{"compound": "Co", "space_group": "No. 225", "system": "interstitial O paired with Ti substituting for Co, supercell, N_sites = 108", "method": "r2SCAN", "remark": "not checked against measurements; r2SCAN overstates cobalt's moment", "binding energy (of the most stable configuration found, positive if they attract) [eV]": 0.906}
{"compound": "Mn substituting for Si at the B20 CoSi(001)/Ti-terminated TiN(111) coincidence interface", "system": "solute at its lowest-energy site, one per 1.15 nm², with TiN strained 1.5% and -2.4% to fit a 6:15 surface-cell match at 0° rotation", "method": "r2SCAN", "remark": "an idealized interface, with no sites tried inside the TiN; r2SCAN probably overstates its magnetism; the host has moments that may be an artifact; the interface was relaxed in a higher electronic state", "shortest Mn-Co distance from the solute [Å]": 2.41, "shortest Mn-Si distance from the solute [Å]": 2.48, "shortest Mn-Ti distance from the solute [Å]": 2.85, "Bader charge of the Mn solute [e]": 0.45, "Hirshfeld magnetic moment of the Mn solute [μB]": 3.38, "Voronoi volume of the Mn solute [Å³]": 13.1}